At the r²SCAN+rVV10 level, SiH2(NEt2)2 adsorbed on bare Cu2O(111) (undissociated, 0.81 molecules/nm²) (remark: at best metastable, as a reacted form is lower in r2SCAN+rVV10) shows a maximum adsorption-induced C–N bond length change of 0.039 Å.